Computed values

RbMn3CrO8 [P-3m1] by r2SCAN+rVV10 -> E_hull (compound itself excluded from the hull) 34 meV atom⁻¹
CdCO₃ [#155], gap: HSE06 by the Bethe-Salpeter equation (on r2SCAN's bands) -> lowest singlet exciton binding energy from the Bethe–Salpeter equation 1.248 eV, energy of the first bright exciton relative to the lowest singlet exciton 177 meV, total oscillator strength of the lowest bright exciton 0.13 per nm³, f_osc (first bright exciton, optimal polarization) 0.4 per nm³, singlet–triplet exchange splitting of the lowest exciton 292.8 meV
CsB₂F₇ [#32] by PBE -> ΔHf -2.95 eV/atom
vanadium technetium chloride VTcCl₆ [#5] by HSE06+D3 -> ΔHf -1.32 eV/atom
AlPtRh₄Mn₂B₂ [#26] by r2SCAN -> calculated density 10.06 g/cc, E_hull (compound itself excluded from the hull) 32 meV atom⁻¹, cohesion energy 5.64 eV/atom, density of states at the Fermi level 0.18 per eV per atom
Cs₂CaO₄ [#141] by r2SCAN -> ΔHf -1.45 eV/atom
cesium lutetium bromide CsLuBr₄ [#88] by PBE -> ΔHf -1.80 eV/atom
Cd2As3I [C2/c] by HSE06 -> calculated bandgap energy 1.45 eV
Tb2WB6 [P6/mmm] by PBE -> volume 10.8 Å3/atom
Ca-Au-Bi compound Ca₂AuBi [#11] by HSE06 -> B (HSE06) 42 GPa, shear modulus (HSE06) 26 GPa, elastic modulus E at the HSE06 level 65 GPa
Np₂AsPo [#166] by PBE -> volume 29.1 Å3/atom
MgCoNi [Imma], double counting: fixed, kelvin: 600 by PBEsol+DMFT at 600 K with a fixed double counting -> smaller of the magnetic-ion shares of the valence and conduction band edge states in DMFT, taken as 0 when no gap exists or a wide band sets it 0.0 %